Computed values

Crystal & Space group & Case & Theory & Remark & Result \\
\hline
Pt$_4$PdZn$_5$ (110) & P4/mmm & 8.0 Å film & r2SCAN+SOC & doubtful & electronic density of states near the Fermi level (within about 0.2 eV) 0.421 states/eV per atom \\
MgPd4Sn2 & R-3m & (0001) surface, 7.2 Å film & r2SCAN+SOC & - & electronic density of states near the Fermi level (within about 0.2 eV) 0.430 states/eV per atom \\
Rh$_8$Pd (100) & I4/mmm & 8.0 Å film & DFT (r2SCAN) & - & electronic density of states near the Fermi level (within about 0.2 eV) 1.605 states/eV per atom \\
Sc3RhGaAl2Sn2 & - & (010) film, about 12 Å thick ({10-10} on the underlying hexagonal axes), with Hf for the outermost Sc & DFT (LDA) & - & electronic density of states near the Fermi level (within about 0.2 eV) 0.324 states/eV per atom \\
PtSnTe (100) & Pca2$_1$ & 6.5 Å film & DFT (r2SCAN) & - & electronic density of states near the Fermi level (within about 0.2 eV) 0.216 states/eV per atom \\
WCo$_2$Ni & I4/mmm & - & DFT (r2SCAN) & - & electronic density of states near the Fermi level (within about 0.2 eV) 1.047 states/eV per atom; Fermi-surface average of v$_F$ 2.401 10⁵ m/s \\
LuCo$_2$Ge$_2$ (100) & I4/mmm & 3.9 Å film & DFT (LDA) & - & electronic density of states near the Fermi level (within about 0.2 eV) 1.030 states/eV per atom \\
EuPtGe$_3$ (100) & I4mm & 8.9 Å film & hybrid DFT (HSE06) & doubtful & electronic density of states near the Fermi level (within about 0.2 eV) 0.336 states/eV per atom \\